{"compound": "TiVSi₄", "space_group": "F222", "method": "SCAN", "density of states within about 0.4 eV of the Fermi energy [states/eV per atom]": 0.337}
{"compound": "TaWN₂", "space_group": "Pmm2", "method": "r²SCAN", "density of states within about 0.4 eV of the Fermi energy [states/eV per atom]": 0.381}
{"compound": "PtCuAl₄", "space_group": "Cmme", "method": "GGA-PBEsol", "density of states within about 0.4 eV of the Fermi energy [states/eV per atom]": 0.396}
{"compound": "NbWS₂Se₂", "space_group": "Pm", "system": "P_S (site 1 of 4), dopant: P, 12.5%", "method": "r2SCAN+D3(BJ)", "density of states within about 0.4 eV of the Fermi energy [states/eV per atom]": 0.476}